First-principles data

Calculations on KCrCl$_3$ (C2/c, no. 15) with r²SCAN+U yield a maximum on-site magnetic moment of 3.47 Bohr magnetons, a magnetisation μ$_{0M}$ of 0.38 T and an energy of the lowest non-ferromagnetic order relative to the ferromagnetic state of 6 meV per magnetic atom.

With r²SCAN, we obtain for CeMoC$_2$ (Pnma, no. 62) a density of 7.99 g/cm^3, a decomposition energy (negative if stable) of -19 meV atom⁻¹, an atomisation energy per atom of 6.54 eV/atom and a density of states at the Fermi energy of 0.40 per eV per atom.